At the PET-MAD-S 1.6 (machine-learned potential) level, Ga5N4As in I-4m2 shows a formation energy per atom of -0.45 eV per atom.